Calculations on CaLu2O2F4 (P-3m1, trigonal) with r2SCAN+U, at the ground state's structure yield an estimated depth of Eu²⁺'s 5d level below the conduction band of 0.61 eV.

Calculations on SrP2N4 (Ama2, orthorhombic) with r2SCAN+U, at the ground state's structure yield an estimated depth of Eu²⁺'s 5d level below the conduction band of 0.63 eV.

With r2SCAN+U, at the ground state's structure, we obtain for RbAg3Cd(CN)6 (P312, trigonal) an estimated depth of Eu²⁺'s 5d level below the conduction band of -0.11 eV.